Computed values

compound & symmetry & system & method & remark & result \\
\hline
α-cristobalite SiO2(101) with 4.9 single silanols per nm² & - & N atom (in a molecule with no bond to the surface; bonded to 2 H and C; accepting an H bond from O, donating an H bond to O) of intact adsorbed aniline, coverage 0.61 per nm² & PBEsol ΔSCF on r²SCAN+rVV10 geometries & not checked against measurements & shift in nitrogen 1s binding energy from that of nitrogen bonded to 2 H and C in gaseous aniline -0.01 eV \\
MoOCl3 adsorbed on Mo/N-terminated β-Mo2N(001) & - & - & optB88-vdW//rev-vdW-DF2 & the same calculation in rev-vdW-DF2 missed its lab check & adsorption energy E_ads (negative = bound) -5.65 eV; ΔE_form (ref. Mo(s), HCl(g), H2O(g), H2(g)) -6.41 eV \\
SiFCH3* dissociation to SiCH3* + F* at the (111) surface of iridium & - & - & rev-vdW-DF2 & this method missed its lab check & forward barrier Ea,fwd, referenced to the adsorbed reactant 1.07 eV \\
antipolar orthorhombic (Pbca) ZrO2 with Ba on 6.25% of the cation sites and compensating vacancies on 3.12% of the O sites & - & stress-free, one quasi-random Zr30Ba2O62 cell & DFT-PBEsol & not checked against measurements & E − E_Pca2_1 -18.7 meV per formula unit \\
atomic I adsorbed on Hf/N-terminated HfN(100) & - & - & r²SCAN+rVV10//rev-vdW-DF2 & the same calculation in rev-vdW-DF2 missed its lab check on binding energies; the program warned about an electronic state & harmonic ΔG_ads at 200 °C, 10 Pa -3.07 eV; harmonic ΔG_ads at 300 °C, 10 Pa -2.87 eV; harmonic ΔG_ads at 400 °C, 10 Pa -2.67 eV \\
ZrO2(-111) (monoclinic, hydroxylated, bridging OH at 4.5 nm⁻²) & - & surface O atom (bonded to 3 Zr, and to Hf of the adsorbate; 1.2 Å below the adsorbate-free surface's top heavy atom) beside the adsorbed product of the step O-HfCl3* + H2O → O-HfCl2(OH)* + HCl (earlier: HfCl4 binds at O-H and loses Cl as HCl), at a coverage of 0.75/nm² & HSE06 ΔSCF on r²SCAN+rVV10 geometries & its lab check passed, but had no case like this; the product may have lower forms & O 1s binding energy (referenced to the vacuum level of the adsorbate-free surface, calibrated to one measured line) 534.50 eV; EB(O 1s) − EB(substrate O 1s) -0.13 eV \\
AlN (wurtzite), Ca content 33.3% and V content 16.7% of cation sites & - & cell and ions relaxed to zero stress, single Al24Ca16V8N48 SQS cell & DFT (LDA) & - & static k value perpendicular to the c-axis at fixed strain 14.10; static k value along c at fixed strain 14.74 \\
clean Rh(111) & - & N atom (in H3N2; bonded to H and N, and to 2 Rh of the surface) of the adsorbed product of the step N2H4 → NHNH2* + H* (N2H4 dissociates at a bond to H), at a coverage of 1.01/nm² & r²SCAN ΔSCF on r²SCAN+rVV10 geometries & the product may have lower forms & N 1s core-electron binding energy (CEBE) from EF on a scale anchored to one measured line 399.27 eV \\
reaction SiCl(OH)(g) → SiCl(g) + OH(g) & - & - & CCSD(T)//ωB97X-D3(BJ) & not checked against measurements & bond dissociation energy at 0 K 5.30 eV \\
reactant complex for gas-phase abstraction from Zn(C2H5)2 by atomic hydrogen to give Zn(C2H4)(C2H5) and H2 & - & 2S+1 = 2 & PW6B95-D3(BJ)//ωB97X-D3(BJ) & not checked against measurements & H − H(separated reactants) at 298 K -73.0 kJ/mol \\
clean Si(100)-p(2×2) with buckled dimers & - & Cl atom (in ClMoO2; bonded to Mo) of the adsorbed product of the step MoO2Cl2 → MoO2Cl* + Cl*, at a coverage of 0.85/nm² & HSE06 ΔSCF on r²SCAN+rVV10 geometries & not checked against measurements; the product may have lower forms; less sure, as electrons probably drifted into a level that the hole pulls down & Cl 2p3/2 core-level shift with respect to Mo-bound Cl in gaseous MoO2Cl2 -2.63 eV \\
the aqueous cleavage of the Ge-O bond of GeH2(GeH3)-OH (a cluster model of germanium) by HCl & - & 3 further explicit waters, etchant at 1 mol/L, its parts already together, associative path & ωB97M-V/SMD//B3LYP-D4 & this method missed its lab check & Gibbs energy change ΔG for forming the prereaction complex from the separated reactants at 25 °C 9.1 kJ/mol; ΔG(separated reactants → TS1) for Ge-Cl formation with 2 H transfers at 25 °C 23.8 kJ/mol; free energy of the adduct intermediate relative to the isolated reactants at 25 °C -8.2 kJ/mol; Gibbs energy ΔG of the post-reactive complex relative to the reactants at infinite separation (25 °C) -7.3 kJ/mol \\
the gas-phase reaction AsH2(NEtMe) → AsH + HNEtMe & - & - & ωB97M(2)//PBE0-D3(BJ) & not checked against measurements & reaction enthalpy change, ΔH_rxn (298 K) 128.8 kJ/mol \\
NH2/NH3-terminated AlN(0001), with NH2 on 3/4 and NH3 on 1/4 of the topmost Al atoms & - & reaction N-H* + MoO2Cl2 → N-MoO2Cl* + HCl, surface cell area 1.00 nm² & HSE06-D3(BJ)//r²SCAN+rVV10 & r2SCAN+rVV10 missed its lab check on barriers; a higher saddle may lie on the way; a lower path may exist; includes a surface proton's move; other bonds change too; the polar slab has an unscreened field; the saddle may be that of another motion & barrier height measured from the adsorbed state 0.79 eV \\
substitutional Cl on Ni sites at the (111) twin boundary of MnP-type NiSi & - & solute coverage of one atom per 1.14 nm² & DFT (r2SCAN) & not checked against measurements; the cut leaves faces that lie above the crystal's plain ones & Rice-Wang change in work of separation per solute atom, solute left in its as-cleaved position (negative if embrittling) -4.39 eV; areal change in separation energy caused by the solute, with no solute rearrangement to other sites on the fracture surface -0.62 J m⁻²; solute segregation energy to the free surface of NiSi, substitutional bulk reference, no migration to another surface site after cleavage (negative favours segregation) -6.21 eV \\
NTa2 & P-31m & vacancy-assisted Li migration, substituting for Ta, as a complex with a vacant Ta site & optB86b-vdW on r²SCAN geometries & not checked against measurements; activation energies built on it missed their lab check & migration barrier within the (001) plane 3.44 eV; upper bound on the 3D migration barrier 3.84 eV; maximum saddle-point energy of the dopant-moving jumps, with the lowest dopant–vacancy pair as zero 1.37 eV \\
gaseous Si(CF3)Cl2 & - & name: dichloro(trifluoromethyl)silicon & binary-encounter-Bethe (BEB) theory on Hartree-Fock orbitals with an ωB97M-V threshold & not checked against measurements & kiz (Maxwellian, Te = 2 eV) 1.7e-16 m³/s; kiz (Maxwellian, Te = 3 eV) 1.5e-15 m³/s; kiz (Maxwellian, Te = 5 eV) 1.1e-14 m³/s; kiz (Maxwellian, Te = 10 eV) 6.8e-14 m³/s \\
F on O's site in amorphous In-Ga oxide (In:Ga = 1:2) & - & at an O site originally bonded to Ga at 1.89 Å, Ga at 2.10 Å, In at 2.21 Å, In at 2.24 Å & DD-PBE0 & a learned potential made the glass; not checked against measurements; one site in one model & energy change on filling the oxygen vacancy from ½F2 (charge 0 before and +1 after, Fermi level at the conduction band edge, negative if favourable) -4.32 eV; energy change on filling the oxygen vacancy from ½F2 (charge +2 before and +1 after, Fermi level at the conduction band edge, negative if favourable) -4.85 eV \\
the gas-phase reaction Hf(iPr)(OMe)3 → HfH(OMe)3 + propene & - & - & transition-state theory on r²SCAN-D4//PBE0-D3(BJ) & not checked against measurements & decadic logarithm of k∞ in s⁻¹ at a temperature of 200 °C -2.7; decadic logarithm of k∞ in s⁻¹ at a temperature of 300 °C 0.0; decadic logarithm of k∞ in s⁻¹ at a temperature of 400 °C 1.9 \\
bare β-Ga2O3(010) & - & ligand transfer O* + SOCl2 → O-SOCl* + Cl*, which hands Cl to a top Ga atom (originally bonded to 3 O), 1.37 nm² cell & rev-vdW-DF2//r²SCAN+rVV10 & not checked against measurements; a barrierless path may exist; the surface is metastable, as it has a lower form & barrier height measured from the adsorbed state 0.01 eV; ΔETS (relative to the separated reactants) -1.08 eV; Ea,rev 1.52 eV \\
gaseous SiF3(OH) & - & name: trifluoro(hydroxy)silane & B2GP-PLYP-D3(BJ)//ωB97X-D3(BJ) & not checked against measurements; the ion is at best metastable & AEA -0.71 eV; anion vertical detachment energy 2.01 eV \\
CdLa2Rh2 & P4/mbm & r2SCAN-relaxed structure & r²SCAN + spin-orbit coupling + Boltzmann transport with a constant mean free path & the same calculation in r2SCAN missed its lab check & ordinary low-field Hall coefficient RH for B ∥ a at 295 K (negative for electrons) -2.14 ×10⁻¹⁰ m³/C; low-field ordinary Hall coefficient RH at 295 K for B ∥ c -4.52 ×10⁻¹⁰ m³/C; direction-averaged ordinary low-field Hall coefficient RH at 295 K (negative for electrons) -2.93 ×10⁻¹⁰ m³/C \\
gaseous GaMe2(OCH2CF3)⁺ & - & doublet, cation of: dimethyl(2,2,2-trifluoroethoxo)gallium & ωB97X-D3(BJ) & - & zero-point energy EZP 3.220 eV \\
MgO & Fm-3m & point defect Mn(i), under the most favourable growth conditions for the dopant, Δμ_Mn = 0 eV relative to the elemental phase & r²SCAN with HSE06 band edges & a lower state may be missing; the guest may have taken a host atom's site; an unsure finite-size correction; not checked against measurements & E_f(q = +4, EF = E_VBM) -1.13 eV \\
formation of F⁻ and neutral SnF3(thf) by DEA to SnF4(thf) in the gas phase & - & thf: tetrahydrofuran & B2GP-PLYP-D3(BJ)//ωB97X-D3(BJ) & not checked against measurements & thermochemical reaction threshold ΔE(0 K) 1.43 eV \\
normal spinel Al2MgO4 & - & point defect As(Al) & DD-RSH-CAM & - & most positive stable charge 2 e; q_min (lowest stable charge state) -4 e \\
Ru(0001), with a quarter layer of O in hcp hollows (2×2) & - & F atom (in C4F5; bonded to C, and to Ru of the surface) of reacted hexafluorobutadiene (split into F (on Ru) and C4F5 (on O and Ru)), coverage 0.99 per nm² & RPBE ΔSCF on r²SCAN+rVV10 geometries & its lab check passed, but had no case like this; other products may be lower & F 1s core-electron binding energy (CEBE) from EF on a scale anchored to one measured line 685.34 eV \\
single gas-phase pair of neutral Cd and W atoms & - & lowest-energy state found, zero impact parameter, as a function of c.m. collision energy & scalar-relativistic MP2 & not checked against measurements & classical turning point at 300 eV 0.971 angstrom \\
dissociation of adsorbed cyclo[CCHCHCHCH] into cyclo[CCCHCHCH]* and H* on Mo(111) & - & - & r²SCAN+rVV10//rev-vdW-DF2 & not checked against measurements & reaction energy with each species adsorbed separately -0.84 eV \\
gas-phase reaction Pd(PF3)4 → Pd(PF3)3 + PF3 & - & - & a collision-limit estimate on ωB97M(2)//PBE0-D3(BJ) & not checked against measurements & log10 of the upper limit to the high-pressure-limit rate constant (s⁻¹) at 200 °C 10.8; log10 of the upper limit to the high-pressure-limit rate constant (s⁻¹) at 300 °C 12.6 \\
reaction Nb(OH)4(g) → Nb(OH)3(g) + OH(g) & - & - & B2GP-PLYP-D3(BJ)//ωB97X-D3(BJ) & not checked against measurements; a ground state's spin is unsure & bond dissociation energy at 0 K 4.47 eV \\
two CsCl-type NiAl(110) electrodes joined by 6.9 C atoms per nm² & - & layers listed bottom to top, close-packed directions aligned & LAK + Landauer transport & the same calculation in r2SCAN missed its lab check on sharp joins of pure metals; an idealized interface; a lower structure may exist & area-normalized resistance 0.743 fΩ m²; average probability of electron reflection 43.2 %; conductance per area from the Landauer formula 0.5815 ×10¹⁵ S/m² \\